Calculated properties

Q: What does DFT-r2SCAN give for Cu3Ni3Ti2 (R32, no. 155)?
A: The resistivity at 300 K of a square wire 8 nm wide in r2SCAN, with any correction for spin-orbit coupling is 45.6 μΩ cm, the Drude lifetime of the electrons at 300 K in r2SCAN, with any correction for spin-orbit coupling is 17.2 fs, the phonon-limited resistivity at 77 K by Ziman's formula in r2SCAN, with any correction for spin-orbit coupling is 4.62 μΩ cm, the plasma energy in r2SCAN, with any correction for spin-orbit coupling is 3.01 eV, the rise of the phonon-limited resistivity with temperature at 300 K is 0.369 % per K and the ratio of the highest to the lowest resistivity by direction in r2SCAN, with any correction for spin-orbit coupling is 1.64.